DFT results

delafossite InAgO2 in R-3m, +3.38% shear strain between [1-100] and [11-20] / PBEsol (remark: doubtful: the gap is so narrow that the bands may be inverted) / conduction-band effective mass: 0.30 m₀